The initial uptake of tricarbonyl(2,3-dimethylbutadiene)ruthenium after the inhibitor butanal (100 Pa; a full layer wherever it stays) on bare Ru(0001) versus methylated amorphous SiO2 (a model of SiOCH), with 2.8 Si-CH3 and 1.4 OH per nm² (precursor at 10 Pa) was studied in transition-state theory on optB88-vdW//r2SCAN+rVV10 (no better than guessing on published processes) (remark: r2SCAN+rVV10 missed its lab check on sticking probabilities; first steps on ideal surfaces, not a film's selectivity; one patch of a glass that a learned potential made; the limits are for a further step that takes 1 s or no time; the slab may have a lower form; this approach missed its lab check on selectivity; uptake on Ru(0001) may be too high; uptake on SiOCH may be too low), where its lower limit of log10 r_uptake(Ru(0001)) − log10 r_uptake(SiOCH) at 250 °C equals -2.8, its lower limit of log10 r_uptake(Ru(0001)) − log10 r_uptake(SiOCH) at 350 °C equals -3.6, its log10(uptake rate on Ru(0001) / uptake rate on SiOCH) at 250 °C, upper limit equals -0.9 and its log10(uptake rate on Ru(0001) / uptake rate on SiOCH) at 350 °C, upper limit equals 0.2.